Calculated properties

crystal & space group & case & method & remark & result & experimental value \\
\hline
VO2 & Fm-3m & - & DFT (LDA) & - & volumetric mass density 5.466 g/cm^3; nearest-neighbor distance averaged over all atoms 2.015 Å; a-axis lattice constant 4.654 Å; average V-site bond length (8 nearest neighbors) 2.015 Å & VO2 (P21/c): density = 4.65 g/cm³ (specific gravity) \\
Hg$_{3}$S$_{2}$Se & I$\bar{4}$m2, No. 119 & - & PBE+D3(BJ) & without LO-TO splitting & highest phonon wavenumber at q = 0 (without LO–TO splitting) 255 cm⁻¹ & - \\
Bi4PO4Cl & C2/m & - & HSE06@PBE & - & computed band gap E$_{g}$ 1.00 eV & - \\
CuInSSe & I2$_{1}$2$_{1}$2$_{1}$, No. 24 & (001) in-plane biaxial strain of -4.5% & DFT (LDA) & - & V/N 21.0 Å³ per atom & - \\
Ba$_{2}$TiRuO$_{6}$ & Fm$\bar{3}$m, No. 225 & +3% [110]/[001] shear strain & DFT-PBE & - & net magnetization 0.20 μB/atom & - \\
Zn$_{6}$S$_{5}$Te & Cm, No. 8 & uniaxial strain ε = -2% along [100] & PET-OMAD-S (machine-learned potential) & - & strain-induced change in total energy 2.137 meV per atom; axial stress under uniaxial loading (tensile positive) -1.653 GPa & - \\
WTaAl$_{10}$ & P312, No. 149 & - & SevenNet-l3i5 (machine-learned potential) & - & isotropic shear modulus μ (Hill approximation) 39.06 GPa; VRH-averaged elastic modulus E 106.2 GPa; c$_{11}$ 173.0 GPa; c$_{12}$ 111.7 GPa; c$_{13}$ 93.35 GPa; c$_{33}$ 190.3 GPa & - \\
Cs$_{2}$FeCl$_{4}$ & I4/mmm, No. 139 & - & DFT-PBEsol & - & electronic density of states at the Fermi level N(E$_{F}$) 0.933 states/eV per atom; spin polarisation in the vicinity of the Fermi level -100 %; largest on-site spin moment 3.414 μ_B & - \\
CdSnO$_{3}$ & Pnma, No. 62 & uniaxial strain ε = +0.75% along [010] & DFT-r2SCAN & - & maximum first-shell Cd–neighbour separation r$_{max}$ 2.849 Å; average strain perpendicular to the loading direction -0.198 % & - \\
Pb$_{6}$CdZnSe$_{8}$ & P2/m, No. 10 & (001) in-plane biaxial strain of +1.5% & DFT-PBE & - & strain-induced change in total energy 1.513 meV per atom; average of the two in-plane principal stresses (tension taken as positive) 0.583 GPa & - \\
SnReS$_{2}$Se$_{2}$ & P3m1, No. 156 & - & DFT-r2SCAN & - & average DOS within approximately ±0.2 eV of the Fermi level 0.376 states/eV per atom & - \\
Ge$_{2}$SeTe & Cm, No. 8 & uniaxial strain ε = +1.5% along [010] & DFT-r2SCAN & - & V/N 26.1 Å³ per atom & - \\
Ge1 Hf1 O10 W2 & Pmm2, no. 25 & - & DFT-PBEsol & - & V/N 12.5 Å³ per atom & - \\
As$_{2}$Te$_{3}$ & - & 2D slab, +1.5% uniaxial strain along the shortest lattice vector & DFT-PBEsol & - & E$_{vac}$ − E$_{CBM}$ 4.26 eV & - \\
Li$_{2}$TaNbO$_{6}$ & P4/m, No. 83 & - & PET-OMat-S (machine-learned potential) & without LO-TO splitting & highest phonon wavenumber at q = 0 (without LO–TO splitting) 865 cm⁻¹ & - \\
ScIn$_{2}$GaN$_{4}$ & C2/m, No. 12 & - & DFT-PBEsol & - & computed smallest valence-to-conduction band gap at the same k-point 1.270 eV & - \\